Calculated properties

At the HSE06 level, Ge4SSeTe2 [R-3m] (under an applied pressure of 1.5 GPa) shows an atomic volume of 23.0 Å³ per atom.
At the TPSSh level, CaV2O6 (calcium metavanadate) [C2/m] (uniaxial strain ∥ [001]: +0.5%) shows a calculated VBM–CBM gap of 3.90 eV.
At the r²SCAN+D3(BJ) level, AsSeBr [P3m1] shows an E_f of -0.38 eV per atom.
According to BLYP, Zn2CdMgSe2S2 [C2] has a calculated VBM–CBM gap of 1.55 eV.
According to r²SCAN, Ca2Mg2Au4AlGa [C222] (remark: without LO-TO splitting) has a highest phonon wavenumber at q = 0 (without LO–TO splitting) of 319 1/cm.
According to r²SCAN+rVV10, SnCdAg2STe3 [Cm] (uniaxial strain ∥ [010]: -3%) has an energy difference ΔE with respect to the unstrained lattice of 3.470 meV atom⁻¹ and a σ_uniaxial (tensile > 0) of -1.185 GPa.
According to MACE-MPA-0 (machine-learned potential), TaMg3N3 [Cmcm] ((100) in-plane biaxial strain of +1%) has a lowest ω_opt(Γ) (< 0 if imaginary) of 42.08 1/cm.
According to MACE-MPA-0 (machine-learned potential), Co8N [Fm-3m] has a polycrystalline longitudinal sound velocity of 6.045 km/s, a transverse acoustic velocity vT in polycrystalline form of 3.375 km/s and an elastic Debye temperature θD of 513.6 K.